Crystal  Symmetry  System  Theory  Formation energy [eV]
Hf2TaMoSi2  Pmn21  neutral Hf vacancy (9-fold site), 24-atom cell, from the pure elements  GGA-PBEsol  5.08